tistarite (Ti2O3) by LDA => E_f -3.34 eV per atom [measured: formation enthalpy = -1521 kJ/mol (trigonal, 298 K)]
Al5P2Sb3 in I-4m2, #119 by PET-OMat-S+D3(BJ) (machine-learned potential) => E_f -0.21 eV per atom
BaMg2Cu2 in I4/mmm, #139 by rev-vdW-DF2 (remark: doubtful: it includes the strain energy of another functional's geometry) => E_f -0.07 eV per atom
AuIrO2 in P63/mmc by rSCAN (remark: doubtful: it includes the strain energy of another functional's geometry) => E_f -0.42 eV per atom
SnWMoS6 in Cm, #8 by r²SCAN (remark: doubtful: it includes the strain energy of another functional's geometry) => E_f -0.57 eV per atom
HfSe2Cl2 in P-1, #2 by vdW-DF-cx (remark: doubtful: it includes the strain energy of another functional's geometry) => E_f -1.38 eV per atom
Cd2Hg2Se3S in C2, #5 by MACE-MPA-0+D3(BJ) (machine-learned potential) => E_f -0.40 eV per atom
Na3BiSe4 in I-42m, #121 by PBEsol => E_f -0.53 eV per atom
Hf2TiAlC4 in Pmmm, #47 by r2SCAN+SOC => E_f -0.60 eV per atom
Si6CSn5 in C2, #5 by PBEsol => E_f 0.25 eV per atom
KRbS in P42/mmc, #131 by HSE06 => E_f -1.09 eV per atom
GaAlIn2As2PSb in Pm, #6 by LDA => E_f -0.22 eV per atom
CaAgIn2 in Cmcm, #63 by PBEsol => E_f -0.40 eV per atom
TaWN2 in Pmc21, #26 by r²SCAN => E_f -0.55 eV per atom
ZrCo2P2 in I4/mmm, #139 by r²SCAN => E_f -0.93 eV per atom
TaW2Mo3 in P4/mmm by HSE06 => E_f -0.11 eV per atom